Simulation summary

formula	symmetry	case	theory	E_form [eV]
Sc3InAl3N7	Cm, No. 8	neutral O(i) defect, 42-atom cell, from the pure elements	SevenNet-l3i5+D3(BJ) (machine-learned potential)	0.06